Simulation summary

[HSE06 hybrid DFT] Zr2CrWTa4C8 (P-1, No. 2): volume = 11 Å³ per atom
[HSEsol] ordered Al4.5Ga1.5N (P-3m1, No. 164): volume = 15 Å³ per atom
[rev-vdW-DF2] AuCl3 (gold(III) chloride) (P2_1/c, No. 14), -1.5% uniaxial strain along [100], other dimensions held: energy relative to the unstrained cell = 0.449 meV/atom, uniaxial stress, positive in tension = -0.330 GPa
[r²SCAN+SOC] Y4Li4Se3STe4 (Pm) (remark: doubtful: it includes the strain energy of another functional's geometry): formation energy = -1.7 eV per atom
[r²SCAN+rVV10] RuPtPdCu (F-43m, No. 216): magnetic moment = 0.8 μB per atom
[SevenNet-0 (machine-learned potential)] Cu8Al3 (C2/m, No. 12) (remark: without LO-TO splitting): highest zone-center phonon = 309 cm⁻¹
[AM05] AgCo8 (I4/mmm, No. 139): density of states within about 0.2 eV of the Fermi level = 0.948 states/eV per atom, spin polarisation near the Fermi level = -68.13 %, largest spin moment on one atom = 1.732 μB
[GGA-PBEsol] LaAuO2 (Pnnm, No. 58), +1.5% biaxial strain in the (010) plane, other dimensions held (remark: doubtful): hole mass (harmonic mean over directions) = 1.008 m_e
[r2SCAN meta-GGA] NaCl (sodium chloride) (R3m, No. 160), -1.5% biaxial strain in the (11-20) plane: hole mass (harmonic mean over directions) = 2.184 m_e, energy relative to the unstrained cell = 0.456 meV/atom, mean in-plane stress, positive in tension = -0.129 GPa
[GGA-PBEsol] Pb3SeTe2 (I4/mmm), at 3 GPa: computed band gap = 0.2 eV
[SCAN] ordered Ga0.75Al0.25P0.25As0.75 (Pmm2, No. 25), -1.5% uniaxial strain along [100]: energy relative to the unstrained cell = 2.000 meV/atom, uniaxial stress, positive in tension = -1.996 GPa
[optB88-vdW] ordered In0.25Al0.75P0.5As0.5 (Cmm2, No. 35) (remark: doubtful: it includes the strain energy of another functional's geometry): formation energy = -0.6 eV per atom